formula & space group & theory & remark & top optical phonon [cm-1] \\
\hline
Cs$_2$NaVClF$_5$ & No. 107 & PET-OMat-S+D3(BJ) (machine-learned potential) & without LO-TO splitting & 472 \\
GaAlTe2 & I4/mcm & MACE-MPA-0 (machine-learned potential) & without LO-TO splitting & 329 \\
Al$_5$N$_2$As$_3$ & No. 160 & PET-OMat-S (machine-learned potential) & without LO-TO splitting & 681 \\
Pd$_2$Ni & No. 164 & PBEsol & without LO-TO splitting & 251 \\
NiFe & No. 221 & MACE-MPA-0 (machine-learned potential) & without LO-TO splitting & 199 \\
B$_4$NP$_2$As & No. 25 & GFN1-xTB (tight binding) & without LO-TO splitting & 876 \\
Ti$_4$MoPt$_3$ & No. 123 & EAM (force field) & doubtful: it relaxed to a cell whose proportions differ from the given one's by over 8%; without LO-TO splitting & 241 \\
Co2Al2Cu & R3m & MACE-MPA-0 (machine-learned potential) & without LO-TO splitting & 294 \\